Calculated properties

Calculations on LuZn₁₂ (I4/mmm) (at the r2SCAN equilibrium geometry) with PBEsol yield a product of bulk resistivity and electron mean free path for current along a, with constant mean free path of 18.9 ×10⁻¹⁶ Ω m², a ρ₀λ product along c (constant mean free path approximation) of 11.1 ×10⁻¹⁶ Ω m² and a ratio λ/⟨σ⟩ of mean free path to direction-averaged conductivity (constant λ) of 15.3 ×10⁻¹⁶ Ω m².